Calculated properties

| crystal | method | shortest distance to an Mo atom at the most stable adsorption site [angstrom] | z$_{ad}$ − z$_{top}$(clean) at the lowest-energy site [angstrom] | Bader charge q in the most favorable site [e] | Hirshfeld spin moment (absolute value) of the adsorbed atom at its global-minimum adsorption site [μB] |
|---|---|---|---|---|---|
| single magnesium atom on the (110) face of molybdenum | r²SCAN+rVV10 | 2.78 | 2.25 | 1.07 | 0.00 |